Computed values

We ran ωB97X-D3(BJ) on the protolytic cleavage of a ligand from PtCl2(CO)2 by CH3C(O)OH yielding Pt(CH3C(O)O)Cl(CO)2 and HCl in the gas phase and found that its transition-state entropy at 298 K and 1 bar (relative to the separated reactants, singlet path, step 1 of 2) is -180.4 J/(mol K) and its zero-point contribution to the transition-state enthalpy (relative to the separated reactants, singlet path, step 1 of 2) is 0.7 kJ/mol.